Si dangling-bond center (•Si≡N3) with its Si replaced by B near the interface between SiO2 and the underlying Si3N4, in the amorphous Si3N4, 6.8 Å away from interface 1 / HISS (remark: one site in one model; the same calculation in HSE06 missed its lab check) / trap energy E_T − E_V for the 0/-2 transition, with respect to the a-Si3N4 valence band 3.64 eV